Simulation summary

## Mn2Fe2Pt11Ge5 in R-3m
PBE results
largest atomic spin magnetic moment: 3.720 Bohr magnetons

## ZnSnO3 in R3c, +1% biaxial strain in the (0001) plane
PBE+D3(BJ) results
energy difference ΔE with respect to the unstrained lattice: 2.322 meV/atom
average of the two in-plane principal stresses (tension taken as positive): 3.137 GPa

## Na2Ti2Sb2O in I4/mmm, No. 139, (110)-plane biaxial strain: +3.6%, cell clamped out of plane
LDA results
density of states within about 0.2 eV of the Fermi energy: 0.593 states/eV per atom
largest atomic spin magnetic moment: 0.000 Bohr magnetons

## Hf2ZrTiO8 in P-42m, -1.2% biaxial strain in the (001) plane
PW91 results
remark: doubtful
hole effective mass (harmonic mean over directions): 2.463 m_e